According to HSE, BAl3P2Sb2 [Cm] (remark: doubtful) has a calculated direct gap Eg,dir of 0.341 eV.

According to HSE, PbSH2 [Cm] has a calculated direct gap Eg,dir of 3.009 eV.

At the r²SCAN level, Sc4S [R-3m] (pressurized to 2 GPa) shows a cell parameter a of 3.401 Å, a c lattice constant of 33.19 Å, a density of 3.175 g/cc, a mean NN distance of 2.830 Å, a shortest Sc nearest-neighbour distance of 2.537 Å and a maximum first-shell Sc–neighbour separation r_max of 3.401 Å.

According to GGA-PBEsol, Cs2Rb6Te3Se [Fmm2] has a cell volume per atom of 49.5 A^3/atom.

According to HSE, Hf3Te2Se [R32] has an E_form of -0.96 eV atom⁻¹.

At the PET-MAD-S 1.6+D3(BJ) (machine-learned potential) level, InAl4As4Sb [Imm2] shows a lowest Γ-point phonon frequency excluding acoustic modes (imaginary reported as negative) of 52.90 cm-1, a mean phonon thermal conductivity κph at a temperature of 300 K of 23.64 W m-1 K-1 and an average lattice thermal conductivity of the isotopically pure crystal at 300 K of 23.77 W m-1 K-1.

According to GGA-PBEsol, ordered Sc0.2Ga0.8N [I-4m2] has a cell volume per atom of 11.9 A^3/atom.

According to r²SCAN, Rb2SF4Br2 [I4/mmm] (remark: without LO-TO splitting) has a highest Γ-point phonon frequency of 484 cm-1.

According to BEEF-vdW, RuRhPt2 [P4/mmm] has an E_form of 0.05 eV atom⁻¹.

At the HSE level, RuNi2Cu [P-6m2] shows a calculated energy band gap of 0.00 eV.

According to HSEsol, In2GaTe2Se [P-3m1] ((11-20) biaxial strain, ε∥ = +3%, ε⊥ = 0) (remark: doubtful) has an electronic DOS in a window of about ±0.2 eV centered on the Fermi energy of 0.418 states/eV per atom.

At the r²SCAN level, Pt8Pd2ZnHg [I4/mmm] shows an E_form of -0.09 eV atom⁻¹.

At the SOGGA11 level, ZrTa3Si3GeTe4 [Cm] shows an electronic DOS in a window of about ±0.4 eV centered on the Fermi energy of 0.400 states/eV per atom.

According to GGA-PBEsol, KAuTe2 [P4/mbm] has a cell volume per atom of 32.6 A^3/atom.

According to DD-r2SCANH, ordered K2Se0.5Te0.5 [R-3m] (lattice parameters set to Rb4SeTe values) has a calculated energy band gap of 3.51 eV.

At the GGA-PBEsol level, Cu2ZnGeSe3Te [Cm] (lattice parameters set to Cu2CdGeSe3Te values) shows a lowest Γ-point phonon frequency excluding acoustic modes (imaginary reported as negative) of 60.68 cm-1.

According to MACE-MPA-0 (machine-learned potential), Bi4O4TeS [Cmmm] (remark: doubtful: the cell and its end members may not have kept one structure) has an E_mix (ref. Bi2O2Te and Bi2O2S, both I4/mmm) of 23.92 meV per atom.

At the PET-OMat-S (machine-learned potential) level, Mg2CdZnO4 [P-4m2] (at 2 GPa) shows a mean phonon thermal conductivity κph at a temperature of 300 K of 20.55 W m-1 K-1, a 300 K lattice thermal conductivity (LTC) transverse to the c axis of 25.39 W m-1 K-1, a lattice thermal conductivity parallel to c (300 K) of 10.88 W m-1 K-1 and an average lattice thermal conductivity of the isotopically pure crystal at 300 K of 21.89 W m-1 K-1.

At the PET-OMAD-S (machine-learned potential) level, Rb2SnHg2Te4 [C2/m] shows a GH of 10.46 GPa, an E_VRH of 26.57 GPa, a Voigt-Reuss-Hill Poisson ratio ν_VRH of 0.270, a longitudinal sound velocity vl (polycrystalline) of 2.289 km s⁻¹, an aggregate shear-wave velocity VS of 1.285 km s⁻¹ and an elastic-constant Debye temperature TD of 130.2 K.

According to r2SCAN+D3(BJ)-ATM, LuInV2O8 [I-4] has an E_form of -2.75 eV atom⁻¹.

According to SG4, ZrAlN2 [I41/amd] has an electronic DOS in a window of about ±0.2 eV centered on the Fermi energy of 0.229 states/eV per atom.

According to r2SCAN-L, LuZr3In2 [P-3m1] has an E_form of -0.25 eV atom⁻¹.

According to GGA-PBEsol, Sc2PbTiO6 [R3] has a cell volume per atom of 12.3 A^3/atom.

At the PET-OMat-S (machine-learned potential) level, LaRuIrGa2 [I-4m2] (remark: without LO-TO splitting) shows a highest Γ-point phonon frequency of 254 cm-1.

According to GGA-PBEsol, Pb3S2Se [Immm] has an elastic-constant Debye temperature TD of 220.8 K.

According to DFT-LDA, AgAlSnS4 [I-4] (biaxially strained by +1.6% in the (001) plane) has a cell volume per atom of 22.5 A^3/atom.

At the GGA-PBEsol level, BaLaCuSe4 [I4mm] shows a lowest Γ-point phonon frequency excluding acoustic modes (imaginary reported as negative) of 57.77 cm-1.

At the HSE level, MgZn2Se2Te [Cm] shows a calculated energy band gap of 1.43 eV.

According to GFN1-xTB (tight binding), B4P3N [Imm2] has a cell volume per atom of 14.1 A^3/atom.

According to r2SCAN+D3(BJ), NbWMoS6 [Cm] has an E_form of -1.12 eV atom⁻¹.

According to LAK, MgPt2Al [P4/mmm] (remark: doubtful: it includes the strain energy of another functional's geometry) has an E_form of -0.98 eV atom⁻¹.

According to r²SCAN, delta-NiIn has an electronic DOS in a window of about ±0.4 eV centered on the Fermi energy of 0.470 states/eV per atom and an ω_max(Γ) of the simulation cell of 203.6 cm-1.